Computed values

With r2SCAN with HSE06 band edges, we obtain for Nd on Zn's site in ZnZrNb2O8 [P2] (remark: further charges may be stable; 4f levels left out) a charge-state transition level (+/0) referenced to the VBM of 4.16 eV and a charge-state transition level (+/0) under the CBM of 0.70 eV.

With r²SCAN, we obtain for the (110) facet of Mg6Ir [Cmcm] (terminated by Mg over 2 Mg) a work function φ of 3.52 eV.

With r2SCAN with HSE06 band edges, we obtain for a N-for-O substitution in aragonite-type PbCO3 (multiplicity 4, Wyckoff letter c, fractional position 0.1, 0.25, 0.59) a number of unpaired electrons in the +1 charge state of 0.00, a number of unpaired electrons in the 0 charge state of 1 and a number of unpaired electrons in the -1 charge state of 0.00.

Calculations on arsenic dissolved at low concentration in D03 FeCo3 with r²SCAN (remark: it replaces Co; with a chemical potential of 0.0 eV for the replaced atom) yield a solution energy relative to the elemental solute of -0.05 eV.

Calculations on the (011) facet of CaSiO3-walstromite (terminated by O over CaO2) with r²SCAN yield an energy of occupied surface states above the valence band maximum of 0.80 eV, an onset of empty surface states below the bulk CB edge of 0.13 eV and a tensile surface stress τ averaged over in-plane directions of 0.7 N/m.

Calculations on a vacancy on the P sublattice in Be2SnGeP4 [I-4] with r2SCAN with HSE06 band edges yield a free-to-bound emission linewidth at 300 K (electron capture in charge state +1) of 0.25 eV.

Calculations on a chemically disordered alloy of CuAl0.25In0.75Se2 [I-42d] with r²SCAN yield an average aluminum–selenium nearest-neighbour (NN) separation of 2.43 Å and an average indium–selenium nearest-neighbour (NN) separation of 2.61 Å.

Calculations on a Mg-for-Ga substitution in hexagonal InGaO3 (defect formation energy minimized over growth conditions) with r2SCAN with HSE06 band edges yield an energy of formation for net charge +1 with the electron chemical potential at the VBM of 1.67 eV, an energy of formation for net charge 0 with the electron chemical potential at the VBM of 1.82 eV and an energy of formation for net charge -1 with the electron chemical potential at the VBM of 3.08 eV.